1. O interstitial at the asymmetric 22° (10 -9 -1 7)/(5 -11 6 7) grain boundary in hcp Ru, site ranked 55 of 136 from the most stable by a learned potential, 0.84 solute atoms per nm²: PBEsol (remark: not checked against measurements) segregation energy relative to the most stable bulk Ru site (negative = bound) -1.53 eV